DFT results

When monoclinic (P21/c) HfO2 (clamped to the polar phase's (111) plane at -3% biaxial strain, in its own lowest orientation) is calculated with DFT-r2SCAN (remark: not checked against measurements; the monoclinic phase is strongly distorted), the relative energy with respect to the ferroelectric Pca2_1 film is -30.7 meV per formula unit.

We ran detailed balance with unit sticking on r2SCAN+rVV10//rev-vdW-DF2 on CH2NH adsorbed on Ni-terminated δ-Ni2Si(100) (axes b < a < c) (remark: the same calculation in rev-vdW-DF2 missed its lab check on binding energies) and found that its log10 of the desorption rate constant in s⁻¹ at 200 °C is -0.7, its log10 of the desorption rate constant in s⁻¹ at 300 °C is 2.4 and its log10 of the desorption rate constant in s⁻¹ at 400 °C is 4.6.

When interstitial silicon diffusion in titanium(III) nitride (TiN) (Fm-3m) is calculated with HSE06 on r2SCAN geometries (remark: not checked against measurements; a hybrid on so coarse a k-mesh is unreliable in a metal), the migration barrier in all three dimensions is 2.23 eV.

When CH3C(CH2)NH2 adsorbed on Al-terminated theta-CuAl2(001) is calculated with RPBE//rev-vdW-DF2 (remark: the same calculation in rev-vdW-DF2 missed its lab check on binding energies), the harmonic Gibbs free energy of adsorption at 10 Pa and 200 °C is 0.52 eV, the harmonic Gibbs free energy of adsorption at 10 Pa and 300 °C is 0.82 eV and the harmonic Gibbs free energy of adsorption at 10 Pa and 400 °C is 1.12 eV.

When an unsupported (110) thin film of fluorite-structured CeO2 (Fm-3m) with 9 cation layers (bare) is calculated with PBEsol on r2SCAN+rVV10 geometries (remark: not checked against measurements), the surface energy σ (mean of both faces) is 1.16 J/m^2, the energy relative to the bulk cubic (fluorite, Fm-3m) phase is 333.9 meV per cation and the abs(E_vac(top face) − E_vac(bottom face)) is 0.00 eV.

We ran r2SCAN + a Boltzmann size-effect model on CaAg2Ge2 (I4/mmm) (averaged over orientations, single crystal with fully diffuse surfaces) (remark: not checked against measurements; its bulk resistivity comes from a calculation that missed its lab check) and found that its thin-film resistivity at 295 K and 5 nm thickness is 27.4 μΩ·cm, its thin-film resistivity at 295 K and 10 nm thickness is 20.0 μΩ·cm, its thin-film resistivity at 295 K and 20 nm thickness is 15.9 μΩ·cm and its thin-film resistivity at 295 K and 50 nm thickness is 13.4 μΩ·cm.

When a complex of substitutional gold and substitutional antimony in elemental silicon-I (net spin 1 μB at charge +1 and 2 μB at charge 0) is calculated with HISS (remark: the spin is unsure; this method missed its lab check), the (+1/0) thermodynamic transition level above the valence band edge is 0.37 eV and the (+1/0) thermodynamic transition level below the conduction band edge is 1.05 eV.

When aqueous [Ti(H2NSO3)(OH)3(H2O)2] (distorted octahedral, singlet, ligand bound by 1 amide N; ligand, in any protonation state: sulfamate) is calculated with B3LYP-D4/C-PCM with no outer waters, the maximum harmonic frequency ω_max is 3824 cm⁻¹.

We ran DFT-PBEsol on randomly placed P atoms on Si sites in CoSi2 (Fm-3m) (2.9 per 100 lattice sites, or 4% of the Si sites) and found that its shortest P–P distance is 2.78 Å, its shortest P–Co distance is 2.21 Å, its shortest P–Si distance is 2.62 Å, its shortest Co–Co distance is 3.48 Å, its shortest Co–Si distance is 2.27 Å and its shortest Si–Si distance is 2.59 Å.

When an O atom (neighbours Ga at 1.85 Å (which has 4 O), Ga at 1.89 Å (4 O), Ga at 1.97 Å (3 O); 3.5 Å from the defect) at an O vacancy holding one H (charge 0; as H on metal; the missing O was bonded to 1 Ga and 3 Zn; nearest metals Ga at 1.6 Å, Zn at 2.0 Å, Zn at 2.1 Å, Zn at 2.8 Å and Ga at 3.2 Å) in Ga-Zn-O in the amorphous phase (Ga:Zn at. ratio 1:5) is calculated with HSE06 on r2SCAN geometries (remark: a learned potential made the glass; this form is never the stable one in HSE06), the s-projected atomic spin population (PAW sphere) is 0.006 electrons and the p spin population ρp inside the atom's PAW sphere is 0.033 electrons.

When tetragonal ZrO2 (P42/nmc) whose cation sites are 12.5% Gd and 6.25% Si and whose O sites are 3.12% vacant for charge compensation (stress-free, one quasi-random Zr26Gd4Si2O62 cell) is calculated with r2SCAN+rVV10 (remark: not checked against measurements; the tetragonal cell is distorted, and is tetragonal only on average), the one third of the trace of the optical dielectric tensor is 4.85.

We ran B2GP-PLYP-D3(BJ)//ωB97X-D3(BJ) on gaseous Al(allyl) (name: (allyl)aluminium) (remark: not checked against measurements) and found that its vertical ionization potential is 8.04 eV and its adiabatic IP (cation undergoes rearrangement) is 7.51 eV.